DFT results

r2SCAN+rVV10 with HSE06 band edges gives cubic GaN(110) on top of LaTaO4(100) a barrier height for holes going from GaN to LaTaO4 of 1.57 eV and a barrier height for electrons going from LaTaO4 to GaN of -0.43 eV.
r2SCAN+rVV10 with dielectric-dependent hybrid r2SCAN band edges predicts that F-43m GaAs(100) on P-4m2 AlInP2(001) [zincblende (100)], fit 4 (remark: not checked against measurements) has a barrier height for holes going from GaAs to AlInP2 of 0.72 eV and a barrier height for electrons going from AlInP2 to GaAs of -0.31 eV. Measurements on the interface of GaAs with In0.5Al0.5P find a valence band offset of 0.62 eV (GaAs's edge is the higher) and a conduction band offset of 0.31 eV (In0.5Al0.5P's edge is the higher).
r2SCAN+rVV10 with HSE06 band edges predicts that ZnSe(110) on top of CuInS2(110) has a barrier height for holes going from ZnSe to CuInS2 of -0.36 eV.
r2SCAN+rVV10 with HSE06 band edges gives MgBr2(0001) on top of BaTiSi3O9(0001) a barrier height for holes going from MgBr2 to BaTiSi3O9 of 0.26 eV and a barrier height for electrons going from BaTiSi3O9 to MgBr2 of 0.65 eV.
r2SCAN+rVV10 with HSE06 band edges predicts that Ge2As2Te5(0001) on top of Ag2BaGeS4(100) has a barrier height for holes going from Ge2As2Te5 to Ag2BaGeS4 of 0.76 eV and a barrier height for electrons going from Ag2BaGeS4 to Ge2As2Te5 of -0.41 eV.
r2SCAN+rVV10 gives I-42d ZnSnP2(110) on I-42d CuInS2(110) (remark: not checked against measurements) a barrier height for holes going from ZnSnP2 to CuInS2 of -0.14 eV and a barrier height for electrons going from CuInS2 to ZnSnP2 of 0.80 eV.
r2SCAN+rVV10 with HSE06 band edges gives ZnSnP2(100) on top of AlInN2(100) [wurtzite (11-20)] a barrier height for holes going from ZnSnP2 to AlInN2 of 1.39 eV and a barrier height for electrons going from AlInN2 to ZnSnP2 of 0.59 eV.
r2SCAN+rVV10 with HSE06 band edges predicts that I-42d AgInS2(110) on I-42d CdSnP2(110) (remark: not checked against measurements) has a barrier height for holes going from AgInS2 to CdSnP2 of -0.47 eV and a barrier height for electrons going from CdSnP2 to AgInS2 of -0.22 eV.
r2SCAN+rVV10 with HSE06 band edges gives La2O2Se(01-11) on top of LaBr3(10-11) a barrier height for holes going from La2O2Se to LaBr3 of 1.76 eV and a barrier height for electrons going from LaBr3 to La2O2Se of 0.62 eV.
r2SCAN+rVV10 with HSE06 band edges gives Fm-3m CaS(100) on I41/amd In2S3(001) a barrier height for holes going from CaS to In2S3 of 0.23 eV and a barrier height for electrons going from In2S3 to CaS of 1.70 eV.
r2SCAN+rVV10 with HSE06 band edges gives MoO3(100) on top of HoN(100) (remark: 4f levels left out) a barrier height for holes going from MoO3 to HoN of -2.44 eV and a barrier height for electrons going from HoN to MoO3 of -0.07 eV.
r2SCAN+rVV10 with HSE06 band edges gives Ge2Sb2Te5(0001) on top of hexagonal Si3N4(10-10) a barrier height for holes going from Ge2Sb2Te5 to Si3N4 of 2.33 eV and a barrier height for electrons going from Si3N4 to Ge2Sb2Te5 of -3.13 eV.